| formula | case | functional | remark | result |
|---|---|---|---|---|
| aqueous-phase Si–F bond scission in Si(OH)3-F by water (aided by NH3) | associative alternative to the lowest reaction path identified, at 1 M etchant with 3 more explicit waters | r2SCAN-D4/SMD//B3LYP-D4 | this method missed its lab check | overall free-energy barrier ΔG‡ (25 °C, largest climb from the reactants or any earlier minimum) 31.2 kJ mol⁻¹ |
| polar orthorhombic ZrO2 (space group 29) with cation-site Sc at 6.25% and compensating O vacancies on 1.56% of the O sublattice | biaxially strained (+2%) (111) film, single Zr30Sc2O63 SQS, coherent polarization reversal by exchange of the polar and nonpolar spacer layers | r2SCAN+rVV10 | - | volume per cation at the transition state 34.36 Å3; theoretical E_gap (at the transition state) 4.18 eV |
| thermal ALD of Rh on Rh(211) using Rh(acac)(CO)2 and CH3OH | doses: 10 Pa for 2 s then 100 Pa for 10 s, with 5 s purges, acac: acetylacetonate | a mean-field microkinetic model on r2SCAN+rVV10//rev-vdW-DF2 (worse than guessing on published processes) | this model missed its lab check; every site acts as a step edge in the model; the precursor already loosens a ligand as it lands; the model has no sink for the precursor's carbon, so any that stays limits growth; saturation is unsure, as dense layers rebuild the surface; the slab's lower magnetic state isn't used; no growth of Rh, with solid C favoured; that may be false, as this functional puts deposition too far uphill; not yet steady | net growth per cycle of rhodium at a deposition temperature of 100 °C 0.00 atoms/nm² |
| low-density amorphous InGaZnO4 (4.75 g/cm³) | Ga atom (neighbours O at 1.81, 1.89 and 1.97 Å; H at 1.53 Å; nearest metal In at 3.09 Å; 1.53 Å from the defect) at interstitial H (charge -1; as H on metal; nearest metals Ga at 1.5 Å, Ga at 3.2 Å and In at 4.0 Å) | LAK on r2SCAN geometries | such values missed their lab check; a learned potential made the glass; usually not the lowest form at this charge | ⁷¹Ga quadrupole coupling constant (C_Q) -37.1 MHz; η (EFG) 0.73 |